Computed values

## diamond cubic Si, Te_Si–As_Si pair, global-minimum configuration found for each charge state
HSE results
lowest principal elastic dipole moment at charge +1 and E_F = E_v (positive sign: defect expands the lattice): 6.7 eV
intermediate principal value of the elastic dipole tensor (positive = expansive) for charge state +1, Fermi level at the VBM: 6.7 eV
largest elastic dipole eigenvalue at charge +1, Fermi energy at the valence-band maximum (positive if the lattice expands): 14.2 eV

## 4H-SiC in P6₃mc, no. 186, Sc_Si–Al_Si pair, global-minimum configuration found for each charge state
r²SCAN results
remark: the spin is unsure; not checked against measurements
lowest principal value of the force dipole tensor at defect charge q = 0 (positive when it dilates the crystal): 14.1 eV
P_2 (q = 0), elastic dipole tensor eigenvalue with P_1 ≤ P_2 ≤ P_3 (positive for expansion): 16.8 eV
maximum eigenvalue of the elastic dipole tensor P_ij for q = 0 (positive = expansive): 22.5 eV

## cubic diamond (C), vanadium in an interstitial position, ground-state configuration along the migration path
GGA-PBEsol results
remark: the same calculation in r2SCAN missed its lab check
lowest principal elastic dipole moment at charge +1 and E_F = E_v (positive sign: defect expands the lattice): 20.9 eV
intermediate principal value of the elastic dipole tensor (positive = expansive) for charge state +1, Fermi level at the VBM: 20.9 eV
largest elastic dipole eigenvalue at charge +1, Fermi energy at the valence-band maximum (positive if the lattice expands): 110.6 eV

## monoclinic ZrO2 in P21/c, N on O's site next to Ti on Zr's site, in its lowest form at each charge
HSE results
remark: not checked against measurements
lowest principal elastic dipole moment at charge +3 and E_F = E_v (positive sign: defect expands the lattice): -6.9 eV
intermediate principal value of the elastic dipole tensor (positive = expansive) for charge state +3, Fermi level at the VBM: 1.2 eV
largest elastic dipole eigenvalue at charge +3, Fermi energy at the valence-band maximum (positive if the lattice expands): 8.3 eV

## rutile SnO₂, point defect Cr_Sn, global-minimum configuration found for each charge state
HSE results
remark: the supercell may bias an open shell's anisotropy; not checked against measurements
lowest principal value of the force dipole tensor at defect charge q = 0 (positive when it dilates the crystal): -12.8 eV
P_2 (q = 0), elastic dipole tensor eigenvalue with P_1 ≤ P_2 ≤ P_3 (positive for expansion): -11.5 eV
maximum eigenvalue of the elastic dipole tensor P_ij for q = 0 (positive = expansive): -9.3 eV

## wurtzite AlN in P6₃mc, no. 186, Zn_Al–Ca_Al pair, global-minimum configuration found for each charge state
r²SCAN results
remark: not checked against measurements
lowest principal elastic dipole moment at charge -1 and E_F = E_v (positive sign: defect expands the lattice): 9.9 eV
intermediate principal value of the elastic dipole tensor (positive = expansive) for charge state -1, Fermi level at the VBM: 26.3 eV
largest elastic dipole eigenvalue at charge -1, Fermi energy at the valence-band maximum (positive if the lattice expands): 26.4 eV

## β-Si3N4 in P63/m, Ge on Si's site next to P on Si's site, in its lowest form at each charge
r²SCAN results
remark: not checked against measurements
lowest principal elastic dipole moment at charge -1 and E_F = E_v (positive sign: defect expands the lattice): 1.2 eV
intermediate principal value of the elastic dipole tensor (positive = expansive) for charge state -1, Fermi level at the VBM: 10.0 eV
largest elastic dipole eigenvalue at charge -1, Fermi energy at the valence-band maximum (positive if the lattice expands): 17.2 eV

## bixbyite In₂O₃, Mo_In–Ga_In pair, global-minimum configuration found for each charge state
r²SCAN results
remark: not checked against measurements
lowest principal elastic dipole moment at charge +3 and E_F = E_v (positive sign: defect expands the lattice): -9.2 eV
intermediate principal value of the elastic dipole tensor (positive = expansive) for charge state +3, Fermi level at the VBM: -5.8 eV
largest elastic dipole eigenvalue at charge +3, Fermi energy at the valence-band maximum (positive if the lattice expands): -3.2 eV

## CuAu-type In₀.₅Ga₀.₅As, point defect Te_As, ordered alloy, ground-state structure in each charge state
r²SCAN results
remark: not checked against measurements
lowest principal elastic dipole moment at charge +1 and E_F = E_v (positive sign: defect expands the lattice): 4.4 eV
intermediate principal value of the elastic dipole tensor (positive = expansive) for charge state +1, Fermi level at the VBM: 6.1 eV
largest elastic dipole eigenvalue at charge +1, Fermi energy at the valence-band maximum (positive if the lattice expands): 7.8 eV

## ZrSiO₄ in I4₁/amd, no. 141, Vac_O–Al_Si pair, global-minimum configuration found for each charge state
DD-r2SCAN results
remark: the supercell may bias an open shell's anisotropy; not checked against measurements
lowest principal elastic dipole moment at charge +2 and E_F = E_v (positive sign: defect expands the lattice): 2.4 eV
intermediate principal value of the elastic dipole tensor (positive = expansive) for charge state +2, Fermi level at the VBM: 5.2 eV
largest elastic dipole eigenvalue at charge +2, Fermi energy at the valence-band maximum (positive if the lattice expands): 17.4 eV

## ordered Hf₀.₅Zr₀.₅O₂ in Pc, no. 7, Y_Hf–Sc_Hf pair, ordered alloy, ground-state structure in each charge state
r²SCAN results
remark: the pair may not be bound; not checked against measurements
lowest principal elastic dipole moment at charge -2 and E_F = E_v (positive sign: defect expands the lattice): 6.2 eV
intermediate principal value of the elastic dipole tensor (positive = expansive) for charge state -2, Fermi level at the VBM: 13.2 eV
largest elastic dipole eigenvalue at charge -2, Fermi energy at the valence-band maximum (positive if the lattice expands): 16.5 eV

## 3C-GaP, Vac_Ga–Si_Ga pair, global-minimum configuration found for each charge state
DD-r2SCAN results
remark: not checked against measurements
lowest principal elastic dipole moment at charge -1 and E_F = E_v (positive sign: defect expands the lattice): -12.6 eV
intermediate principal value of the elastic dipole tensor (positive = expansive) for charge state -1, Fermi level at the VBM: -6.6 eV
largest elastic dipole eigenvalue at charge -1, Fermi energy at the valence-band maximum (positive if the lattice expands): -5.2 eV

## cubic Sc₂O₃ in Ia3̄, no. 206, Vac_Sc–Al_Sc pair, ground-state configuration along the migration path
r²SCAN results
remark: a rival form or path lies close; the pair may not be bound; not checked against measurements
lowest principal elastic dipole moment at charge -3 and E_F = E_v (positive sign: defect expands the lattice): 0.1 eV
intermediate principal value of the elastic dipole tensor (positive = expansive) for charge state -3, Fermi level at the VBM: 1.3 eV
largest elastic dipole eigenvalue at charge -3, Fermi energy at the valence-band maximum (positive if the lattice expands): 6.2 eV

## zincite (ZnO), Na_Zn–N_O pair, global-minimum configuration found for each charge state
HSE results
remark: not checked against measurements
lowest principal elastic dipole moment at charge +2 and E_F = E_v (positive sign: defect expands the lattice): 21.3 eV
intermediate principal value of the elastic dipole tensor (positive = expansive) for charge state +2, Fermi level at the VBM: 22.7 eV
largest elastic dipole eigenvalue at charge +2, Fermi energy at the valence-band maximum (positive if the lattice expands): 27.2 eV

## β-Ga2O3 in C2/m, Fe on Ga's site next to S on O's site, in its lowest form at each charge
DD-r2SCAN results
remark: the supercell may bias an open shell's anisotropy; not checked against measurements
lowest principal elastic dipole moment at charge -1 and E_F = E_v (positive sign: defect expands the lattice): 15.4 eV
intermediate principal value of the elastic dipole tensor (positive = expansive) for charge state -1, Fermi level at the VBM: 20.0 eV
largest elastic dipole eigenvalue at charge -1, Fermi energy at the valence-band maximum (positive if the lattice expands): 24.0 eV

## alpha-quartz SiO₂, Naᵢ–N_O pair, global-minimum configuration found for each charge state
r²SCAN results
remark: the supercell may bias an open shell's anisotropy; not checked against measurements
lowest principal elastic dipole moment at charge +1 and E_F = E_v (positive sign: defect expands the lattice): 0.8 eV
intermediate principal value of the elastic dipole tensor (positive = expansive) for charge state +1, Fermi level at the VBM: 2.8 eV
largest elastic dipole eigenvalue at charge +1, Fermi energy at the valence-band maximum (positive if the lattice expands): 8.7 eV